Computed values

Formula & Symmetry & System & Functional & Nearest S–Al separation [Å] & d(S–V_Al) with the vacancy at the nearest ideal Al site [Å] \\
\hline
aluminum & Fm-3m & one sulfur atom captured by a single vacancy, S in 9-fold Al coordination & r2SCAN & 2.40 & 0.67 \\